{"compound": "monoclinic HfO2", "space_group": "P21/c", "system": "Mg on Hf's site next to interstitial Cu, charge 0, spin 1/2, about C1 symmetry, nucleus: Hf with 7 O at 2.07 to 2.22 Å and 1 Cu at 2.65 Å, 2.65 Å from the atom with the most spin", "method": "HSE06", "remark": "hardly checked against measurements for such a metal; the isotropic part lacks core polarization", "¹⁷⁷Hf HFC principal value Aii (lowest in magnitude) [MHz]": -3.99, "¹⁷⁷Hf principal hyperfine coupling constant (middle by magnitude) [MHz]": -4.30, "¹⁷⁷Hf A-tensor eigenvalue of largest magnitude [MHz]": -4.84}